DFT results

formula	space group	system	theory	remark	percentage of ballistic conductance due to states more than 75% localized within 5 Å of the surface [%]
AlOs	Pm-3m, no. 221	free-standing 2.97 nm thick (110) film, 14-layer slab at 300 K, current in the [001] direction, from site projections within atomic spheres	DFT-r2SCAN	-	3
MoP	P-6m2, no. 187	free-standing 3.02 nm thick (0001) film, 19 atomic layers, Mo-terminated on both sides, ordered F adlayer of 5.5 atoms/nm² on the top surface, T = 300 K, transport along [11-20], projected onto atomic spheres	DFT-r2SCAN	-	13
AlRu	Pm-3m, no. 221	free-standing 4.01 nm thick (110) film, 19-layer slab at 300 K, current in the [001] direction, from site projections within atomic spheres	DFT-r2SCAN	a slightly lower magnetic state may exist	1